Computed values

| compound | space group | case | theory | remark | substitution energy [eV] |
|---|---|---|---|---|---|
| GeSc2Sb2Te7 | No. 156 | As_Te defect (site 3 of 7), 1-in-21 replacement | LDA | doubtful: it includes the strain energy of another functional's geometry | 1.27 |
| WOs2Al | Fm-3m | Pb substituting for Al, 1 in 8 | PBE | - | 4.69 |
| GaSb | P3m1 | Mg substituting for Ga, 1 in 18 | PBE | doubtful: it includes the strain energy of another functional's geometry | 0.12 |
| Cs2PbO3 | Cmc21 | Sn substituting for Pb, 1 in 6 | PET-OMat-S (machine-learned potential) | - | -2.15 |
| Li2CdSiGe2 | R3m | Zn substituting for Li (site 2 of 2), 1 in 8 | PET-MAD-S 1.6 (machine-learned potential) | - | 1.24 |
| Si3Ge | No. 115 | Bi_Si defect (next to 2 Ge and 2 Si), 1-in-24 replacement | PBE | doubtful: it includes the strain energy of another functional's geometry | 1.50 |
| Mg2Pb | Fm-3m | In substituting for Mg, 1 in 16 | PBE | - | 0.60 |
| SrSi2 (strontium disilicide) | No. 213 | La_Sr defect, 1-in-16 replacement | r2SCAN | - | -0.15 |
| InSc3N4 | No. 25 | Mg_Sc defect (site 3 of 3), +2% in-plane biaxial strain, (001)-oriented (hexagonal parent {10-10}), doping level 1 in 12 | PBE | - | 3.19 |
| MgCdZnO3 | No. 156 | N_O defect (next to 3 Cd and 3 Zn), 1-in-12 replacement | SevenNet-0 (machine-learned potential) | - | 3.97 |
| pyrite-type osmium diselenide | - | Br_Se defect, 1-in-16 replacement | r2SCAN | doubtful: it includes the strain energy of another functional's geometry | 1.27 |
| In3GaSe2S2 | No. 156 | Zn_Ga defect, -3% (0001) epitaxial strain, dopant fraction 1/4 | PBE+D3 | doubtful: it includes the strain energy of another functional's geometry | 0.73 |
| cubic aluminium nitride | No. 216 | Sc_Al defect, 1-in-27 replacement | LDA | doubtful: it includes the strain energy of another functional's geometry | 0.31 |
| Pb2SnSe3 | No. 164 | Bi_Sn defect, 1-in-4 replacement | r2SCAN | doubtful: it includes the strain energy of another functional's geometry | 0.68 |
| HfTi2N3 | No. 164 | Cl_N defect (next to 6 Ti), 1-in-12 replacement | LDA | doubtful: it includes the strain energy of another functional's geometry | 3.90 |
| chalcopyrite zinc germanium diarsenide | - | Se_As defect, +3% (001) epitaxial strain, dopant fraction 1/16 | PBE | doubtful: it includes the strain energy of another functional's geometry | 0.08 |
| Li2NbBiO6 | R-3 | Sn substituting for Bi, 1 in 4 | PBE | - | -0.77 |
| PtO (platinous oxide) | No. 131 | Au_Pt defect, 1-in-16 replacement | r2SCAN | doubtful | 0.73 |
| GeCu2O4 | No. 70 | Li_Cu defect, 1-in-8 replacement | PBEsol | doubtful | -2.74 |
| Pt3SSe3Te2 | No. 156 | Sb_Se defect (site 3 of 3), 1-in-12 replacement | optB88-vdW | doubtful: it includes the strain energy of another functional's geometry | 0.26 |
| gamma-CuTi-type TiAg | - | Au_Ag defect, 1-in-16 replacement | PET-OMat-S (machine-learned potential) | - | -0.63 |
| InGa3Se4 | No. 156 | Cl_Se defect (site 3 of 4), 1-in-16 replacement | PBE+D3 | doubtful: it includes the strain energy of another functional's geometry | 0.57 |
| wurtzite carborundum | - | Bi_Si defect, 1-in-18 replacement | SevenNet-0 (machine-learned potential) | - | 4.95 |
| TiPb2S6 | No. 164 | Ga_Pb defect, 1-in-8 replacement | PET-OMat-S+D3(BJ) (machine-learned potential) | - | -0.74 |